[HSE06 (relaxed in HSE06)] fluorine interstitial (F_i) in amorphous In-Ga oxide with In:Ga = 1:2, at a site where it rests at charge -1 as a fluoride ion, with F bonded to Ga at 1.98 Å, In at 2.17 Å, In at 2.29 Å, Fermi level at the conduction band minimum, against ½F2 (remark: a learned potential made the glass; not checked against measurements; one site in one model; includes a lasting rearrangement of the glass): formation energy at charge -1 = -3.04 eV
[rev-vdW-DF2] CH2CH on the Al-precovered (15.8 atoms nm⁻²), Al/Rh-terminated RhAl(110) surface, 1.01 nm² cell (remark: this method missed its lab check on clean surfaces; the surface itself rearranges): formation energy ΔE_f with respect to gaseous CH4 and H2 = 2.16 eV, coverage-induced change in adsorption energy from the clean surface (positive if weaker) = 0.14 eV
[RPBE//rev-vdW-DF2] CH2OH on Ru(0001) in the presence of preadsorbed acac (2.5 ligands/nm²), 1.59 nm² cell, acac: acetylacetonate (remark: the same calculation in rev-vdW-DF2 missed its lab check on clean surfaces): reaction energy to form it from the gases CH4, H2O and H2 = 1.70 eV
[HSE06] interstitial carbon near the interface between amorphous Al2O3 and the underlying amorphous InGaZn4O7, 1.3 Å into the amorphous Al2O3 from interface 2, bonded to 2 O + 1 Zn at charge +2, bonded to 1 Al + 1 In + 2 O at charge 0, Fermi level at the VBM of amorphous InGaZn4O7, against graphite (remark: one site in one model; includes a wider rearrangement of the stack; not converged with the cell's size; not checked against measurements): formation energy of the defect with charge q = +1 = 1.55 eV, formation energy of the defect with charge q = 0 = 4.05 eV
[rev-vdW-DF2] CH2CH2I adsorbed on Rh(111) precovered with 3.0 CH2CHCH2 per nm², 1.01 nm² cell (remark: this method missed its lab check on clean surfaces; the layer rearranges into a higher form than its reference, and a lower one may exist; an adsorbed state may be short-lived): reaction energy to form it from the gases CH4, HI and H2 = 1.06 eV
[RPBE//rev-vdW-DF2] SiClI(ads) on Mo5Si3(110) with Si termination (remark: the same calculation in rev-vdW-DF2 missed its lab check): formation energy relative to HCl(g), SiH4(g), HI(g) and H2(g) = -1.88 eV
[HISS] O-site F dopant in amorphous InGaZnO (In/Ga/Zn = 10/1/1), at an O site originally bonded to Ga at 1.83 Å, Zn at 1.94 Å, In at 2.13 Å, Fermi level at the conduction band minimum, against ½F2 and ½O2 (remark: a learned potential made the glass; not checked against measurements; one site in one model; may include the glass's own relaxation; includes a lasting rearrangement of the glass): formation energy at charge +1 = -1.85 eV
[r2SCAN+rVV10//rev-vdW-DF2] CH3CHCHC on Pt(111) (remark: the same calculation in rev-vdW-DF2 missed its lab check): formation energy ΔE_f with respect to gaseous CH4 and H2 = 3.14 eV
[optB88-vdW//rev-vdW-DF2] CHC(O)CCHO on Ir(100) (remark: the same calculation in rev-vdW-DF2 missed its lab check): reaction energy to form it from the gases CH4, H2O and H2 = 3.96 eV
[r2SCAN+rVV10//rev-vdW-DF2] atomic H adsorbed on Al-terminated θ-CuAl2(001) precovered with 16.4 H per nm², 1.83 nm² cell (remark: the same calculation in rev-vdW-DF2 missed its lab check on clean surfaces; the surface itself rearranges; may include a further rebuilding of the surface): formation energy relative to H2(g) = -0.35 eV
[optB88-vdW//rev-vdW-DF2] SiH3SiH2SiH2 adsorbed on the PF3-precovered Si-terminated CoSi2(111) surface (1.8 PF3/nm²), 1.12 nm² cell (remark: the same calculation in rev-vdW-DF2 missed its lab check on clean surfaces): formation energy ΔE_f with respect to gaseous SiH4 and H2 = -0.90 eV
[r2SCAN] H_i near the interface of Al0.5Ga0.5N grown pseudomorphically on GaN(0001), 6.3 Å into the Al0.5Ga0.5N from interface 1, the Ga face, (0001), of GaN against Al0.5Ga0.5N, bonded to 1 Ga + 1 N at charge +1, bonded to 2 Al + 1 Ga at charge -1, Fermi level at the VBM of GaN, against H2 molecules (remark: one site in one model; its depth differs with its charge; not checked against measurements): formation energy of the defect with charge q = -1 = 4.31 eV
[HSE06 (relaxed in HSE06)] Cl interstitial in amorphous In-Ga-Zn-O (In:Ga:Zn = 1:4:1), at a site where it rests at charge -1 as a chloride ion, with Cl bonded to Zn at 2.24 Å, Zn at 2.50 Å, Fermi level at the conduction band minimum, against ½Cl2 (remark: a learned potential made the glass; not checked against measurements; one site in one model): formation energy at charge -1 = -1.76 eV
[r2SCAN] interstitial O near the interface of HfO2 on GaN(0001), 4.4 Å into the amorphous HfO2 from interface 2, the N face, (000-1), of GaN against HfO2, bonded to 3 Hf + 1 O at charge 0, bonded to 4 Hf at charge -2, Fermi level at the VBM of GaN, against O2 molecules (remark: one site in one model; includes a wider rearrangement of the stack; not converged with the cell's size; not checked against measurements): formation energy of the defect with charge q = 0 = 0.26 eV
[HISS] hydrogen interstitial (H_i) in amorphous In-Si oxide with In:Si = 5:1, mean over sites, Fermi level at the conduction band minimum, against ½H2 (remark: a learned potential made the glass; not checked against measurements): formation energy at charge +1 = -0.70 eV, formation energy E_form at net charge -1, using only hydride-type structures at net charge -1 = 0.81 eV
[DD-PBE0] fluorine incorporated in place of oxygen in an amorphous InGaZnO4 network quenched at 270 kelvin per picosecond, at an O site originally bonded to Ga at 1.80 Å, In at 2.16 Å, In at 2.17 Å, Fermi level at the conduction band minimum, against ½F2 and ½O2 (remark: a learned potential made the glass; not checked against measurements; one site in one model; includes a lasting rearrangement of the glass): formation energy at charge +1 = -0.35 eV
[RPBE//rev-vdW-DF2] Ti(CH2)(CH3) adsorbed on the Si/Ti termination of Ti5Si3(0001) (remark: the same calculation in rev-vdW-DF2 missed its lab check; the program warned about an electronic state; some starts fell apart, so it may be short-lived): ΔE_f (vs. Ti(s), CH4(g), H2(g)) = 0.98 eV
[HSE06] O-site Cl in amorphous In-Zn mixed oxide ([In]:[Zn] = 2:1), at an O site originally bonded to Zn at 2.07 Å, Zn at 2.10 Å, In at 2.17 Å, In at 2.32 Å, Fermi level at the conduction band minimum, against ½Cl2 and ½O2 (remark: a learned potential made the glass; not checked against measurements; one site in one model): formation energy at charge +1 = 0.40 eV
[r2SCAN+rVV10//rev-vdW-DF2] C2 adsorbed on Al-terminated NiAl(100) (remark: the same calculation in rev-vdW-DF2 missed its lab check): formation energy ΔE_f with respect to gaseous CH4 and H2 = 3.53 eV
[rev-vdW-DF2] SiH2I on NiSi2(111) with Si termination and an Ni precoverage of 15.6 per nm², 1.15 nm² cell (remark: this method missed its lab check on clean surfaces): reaction energy to form it from the gases SiH4, HI and H2 = -2.93 eV, coverage-induced change in adsorption energy from the clean surface (positive if weaker) = -1.37 eV
[optB88-vdW//rev-vdW-DF2] SiHCl2 adsorbed on Co/Si-terminated CoSi(100) precovered with 3.4 CH2CHCH2 per nm², 1.17 nm² cell (remark: the same calculation in rev-vdW-DF2 missed its lab check on clean surfaces; the layer rearranges into a higher form than its reference, and a lower one may exist): reaction energy to form it from the gases HCl, SiH4 and H2 = -2.46 eV, coverage-induced change in adsorption energy from the clean surface (positive if weaker) = 0.53 eV
[r2SCAN+rVV10//rev-vdW-DF2] Al(CH3)2 on Al-terminated Al3Ti(110) with 17.1 preadsorbed Al atoms per nm², 1.4 nm² cell (remark: the same calculation in rev-vdW-DF2 missed its lab check on clean surfaces): ΔE_f (vs. Al(s), CH4(g), H2(g)) = 0.77 eV
[HSE06] interstitial O in the HfO2/Si(001) interface region, 0.7 Å into the Si from interface 1, the upper (001) face of Si against HfO2, bonded to 2 Hf + 1 Si at charge 0, bonded to 3 Hf at charge -2, Fermi level at the VBM of Si, against O2 molecules (remark: one site in one model; includes a wider rearrangement of the stack; not converged with the cell's size; its depth differs with its charge; not checked against measurements): formation energy of the defect with charge q = -2 = -0.88 eV
[r2SCAN] As on Ga's site near the interface of Al2O3 on cation-terminated In0.5Ga0.5As(001), 3.1 Å into the In0.5Ga0.5As from interface 1, the upper cation-terminated (001) face of In0.5Ga0.5As against Al2O3, at a site bonded to 4 As, Fermi level at the VBM of In0.5Ga0.5As, against grey As and α-Ga (remark: one site in one model; the defect moves or rebonds away from this site; not checked against measurements): formation energy of the defect with charge q = 0 = 2.10 eV
[r2SCAN+rVV10//rev-vdW-DF2] C adsorbed at the Ni termination of δ-Ni2Si(100) (b < a < c axis convention) in the presence of 5.7 pre-adsorbed CO per nm², 1.05 nm² cell (remark: the same calculation in rev-vdW-DF2 missed its lab check on clean surfaces): formation energy ΔE_f with respect to gaseous CH4 and H2 = 3.07 eV, coverage-induced change in adsorption energy from the clean surface (positive if weaker) = 0.52 eV
[r2SCAN] O vacancy in the interfacial region of orthorhombic HfO2(100) on amorphous Al2O3, 4.6 Å into the orthorhombic HfO2 from interface 2, at a site bonded to 3 Hf, Fermi level at the VBM of orthorhombic HfO2, against O2 molecules (remark: one site in one model; not checked against measurements): formation energy of the defect with charge q = +2 = 0.72 eV, formation energy of the defect with charge q = +1 = 3.54 eV, formation energy of the defect with charge q = 0 = 6.90 eV, formation energy of the defect with charge q = -1 = 11.49 eV, formation energy of the defect with charge q = -2 = 15.85 eV
[optB88-vdW//rev-vdW-DF2] atomic Ru adsorbed on Al/Ru-terminated RuAl(110) (remark: the same calculation in rev-vdW-DF2 missed its lab check): E_f vs. bulk Ru = 1.46 eV
[r2SCAN] Si-site vacancy close to the SiO2/4H-SiC interface, model 3 with SiO2 on both polar faces, 3.2 Å into the 4H-SiC from interface 1, the Si face, (0001), of 4H-SiC against SiO2, at a site bonded to 4 C, Fermi level at the VBM of 4H-SiC, against Si (remark: one site in one model; the defect moves or rebonds away from this site; not checked against measurements): formation energy of the defect with charge q = +2 = 5.12 eV, formation energy of the defect with charge q = +1 = 5.87 eV
[HISS] an interstitial O2 molecule in amorphous Ga-Zn oxide (Ga:Zn = 5:1), at a site beside a void where it rests at charge 0 as a triplet O2 molecule, with O bonded to no metal, and O bonded to no metal, Fermi level at the conduction band minimum, against O2 gas (remark: a learned potential made the glass; not checked against measurements, and a related check on crystals missed; without dispersion; one site in one model): formation energy at charge 0 = 1.14 eV, formation energy at charge -1 = -0.54 eV, formation energy at charge -2 = -1.83 eV
[HISS] V_Ga near the Al2SiO5/GaN(0001) interface, 1.5 Å into the GaN from interface 2, the N face, (000-1), of GaN against Al2SiO5, at a site bonded to 4 N, Fermi level at the VBM of GaN, against α-Ga (remark: one site in one model; the defect moves or rebonds away from this site; a hybrid's energy for a metal is a doubtful reference; not checked against measurements): formation energy of the defect with charge q = +2 = 2.71 eV, formation energy of the defect with charge q = +1 = 5.02 eV
[rev-vdW-DF2] Ta(HI)NI3 adsorbed on N-terminated ε-TaN(10-11) (remark: this method missed its lab check; some starts fell apart, so it may be short-lived): E_form using solid Ta and HI, NH3 and H2 gases as references = -7.69 eV
[r2SCAN] oxygen interstitial (O_i) in amorphous In-Zn oxide with In:Zn = 1:5, mean over sites, Fermi level at the conduction band minimum, against ½O2 (remark: a learned potential made the glass; not checked against measurements, and a related check on crystals missed): formation energy at charge -2 = -0.53 eV